First-principles data

Formula	Space group	Case	Theory	Result
tetragonal Ta2Au3	I4/mmm, No. 139	-	r²SCAN-L	formation enthalpy 0.00 eV/atom
rhombohedral ScInGaAlSe6	R3, No. 146	-	DFT-PBEsol	formation enthalpy -0.78 eV/atom
rhombohedral Sn4S2SeTe	R3m, No. 160	-	DFT-r2SCAN	V/N 27.5 Å³ per atom
Fe5Co6Ga	Immm	-	DFT-PBEsol	calculated band-gap energy 0.00 eV
orthorhombic MgMn2SSe2	Imm2, No. 44	lattice fixed to that of MgZn2SSe2	DFT-r2SCAN	Hill shear modulus 12.05 GPa; Hill-averaged Young's modulus 34.40 GPa; maximum atom-resolved spin moment 4.443 μ_B; polycrystalline Poisson's ratio ν (Hill average) 0.427; polycrystalline longitudinal sound velocity 4.897 km/s; transverse sound velocity vt of the polycrystalline aggregate 1.748 km/s
Sr2CoB2O6	C2/m	-	DFT-r2SCAN	lattice parameter along the a axis 9.027 Å; cell length b 5.151 Å; c-axis lattice parameter 6.125 Å; mass density 4.656 g/cm3; nearest-neighbor distance averaged over all atoms 1.665 Å; angle β between the conventional lattice vectors a and c 118.2 deg
monoclinic Sr2YBiO2Te3	Cm, No. 8	-	DFT-r2SCAN	V/N 28.1 Å³ per atom
triclinic C6F8O4	P-1, No. 2	[100] axis strained uniaxially by +1.5%	r²SCAN+D3(BJ)	V/N 12.0 Å³ per atom